DFT results

When Hf2ZrGa2 (P4/mbm) is calculated with r2SCAN meta-GGA, the distance between nearest gallium atoms is 2.52 Å, the shortest Hf–Ga bond length is 2.76 Å and the shortest Zr–Ga bond length is 2.89 Å.
When C32H34N4O6 (P-1) is calculated with r2SCAN+rVV10, the shortest H–O bond length is 1.01 Å, the shortest C–H bond length is 1.08 Å, the shortest C–O bond length is 1.22 Å, the shortest C–N bond length is 1.29 Å and the distance between nearest carbon atoms is 1.38 Å.
When Sr2MnO3Br (P4/nmm) is calculated with r2SCAN+U+rVV10, the shortest Mn–O bond length is 1.96 Å, the shortest Sr–O bond length is 2.43 Å and the shortest Sr–Br bond length is 3.10 Å.
We ran r2SCAN+rVV10 on Y2ScZrBi4 (P2/m) and found that its shortest Sc–Bi bond length is 3.00 Å, its shortest Zr–Bi bond length is 3.01 Å and its shortest Y–Bi bond length is 3.11 Å.
We ran r2SCAN+rVV10 on NaPbNpCl6 (P-31c) and found that its shortest Np–Cl bond length is 2.75 Å, its shortest Na–Cl bond length is 2.83 Å and its shortest Pb–Cl bond length is 2.89 Å.
When NaV2AsO8 (C2/m) is calculated with r2SCAN meta-GGA, the shortest V–O bond length is 1.60 Å, the shortest As–O bond length is 1.82 Å and the shortest Na–O bond length is 2.43 Å.
We ran r2SCAN+rVV10 on Rb2Pm2PaS6 (C2/m) and found that its shortest Pa–S bond length is 2.74 Å, its shortest Pm–S bond length is 2.82 Å and its shortest Rb–S bond length is 3.35 Å.
When Ti2VCuN (P4/mmm) is calculated with r2SCAN meta-GGA, the shortest V–N bond length is 1.95 Å, the shortest Ti–N bond length is 2.04 Å and the shortest Ti–Cu bond length is 2.82 Å.
We ran r2SCAN+rVV10 on Ca(O2)Cl2 (C2/m) and found that its distance between nearest oxygen atoms is 1.21 Å and its shortest Ca–Cl bond length is 2.74 Å.
When La4AuAsTe2 (P2/m) is calculated with r2SCAN+rVV10, the shortest La–As bond length is 3.05 Å, the shortest La–Au bond length is 3.07 Å and the shortest La–Te bond length is 3.23 Å.
We ran r2SCAN+U on Y2Co2O7 (R-3) and found that its shortest Co–O bond length is 1.88 Å and its shortest Y–O bond length is 2.13 Å.
When KBaHgBi (F-43m) is calculated with r2SCAN+rVV10, the shortest Ba–Hg bond length is 3.61 Å, the shortest K–Bi bond length is 3.61 Å and the shortest K–Hg bond length is 3.61 Å.
When CaCu5-type YNi5 is calculated with r2SCAN meta-GGA, the distance between nearest nickel atoms is 2.40 Å and the shortest Y–Ni bond length is 2.80 Å.
We ran r2SCAN meta-GGA on SrLaGa2 (Amm2) and found that its distance between nearest gallium atoms is 2.65 Å, its shortest La–Ga bond length is 3.26 Å and its shortest Sr–Ga bond length is 3.31 Å.
When BiInO3 (R-3) is calculated with r2SCAN meta-GGA, the shortest In–O bond length is 2.16 Å and the shortest Bi–O bond length is 2.31 Å.
When Cu2Au6Zn (P4_2/mnm) is calculated with r2SCAN meta-GGA, the shortest Au–Zn bond length is 2.64 Å and the shortest Cu–Au bond length is 2.74 Å.